{"formula": "Ta–N bond-breaking step in wet etching of surface-oxidized tantalum nitride by aqueous H2O2 (TaO(OH)2-NHTaO(OH)2 cluster, no O–O scission)", "case": "1 M etchant, 3 more waters treated explicitly, bond from the metal to the incoming group forms first", "xc": "B3LYP-D4/C-PCM", "remark": "this method missed its lab check; rough, as its top isn't a saddle; the metal has fewer neighbors than in many solids, so may react far more easily than its film; the metal may hold too few waters; ωB97M-V's barriers on metals are below measured ones; forms with a further bridge, which can be much lower, were left out", "G(top) − G(bottom) at 25 °C for the two points that set the ωB97M-V barrier [kJ/mol]": 23.6}